r2SCAN+D3 predicts that Ba (barium) (space group Im-3m, cubic) has a longitudinal sound speed of 2.17 km/s, a transverse sound velocity v_t of 1.31 km/s and a T_Debye of 106 K. Measurements on it find a longitudinal speed of sound of 2080 m/s (295 K), a transverse speed of sound of 1160 m/s (295 K) and a Debye temperature of 110 K (bcc).